First-principles data

Cs2KNaOAt2 (Immm) was studied in PET-MAD-S 1.6 (machine-learned potential) (remark: doubtful: the cell and its end members may not have kept one structure), where its energy of mixing from Cs2Na2OAt2 and Cs2K2OAt2 in the I4/mmm structure equals 2.971 meV/atom.